{"compound": "bcc Mo symmetric tilt Σ9 (221)/[1-10] GB with Zn solute", "system": "0.89 nm² per solute atom", "method": "r²SCAN", "remark": "not checked against measurements", "free-surface segregation energy, ΔE_seg^FS, relative to substitutional solute in bulk Mo, for the lowest-energy site on either fracture surface (negative = segregation favored) [eV]": -1.61}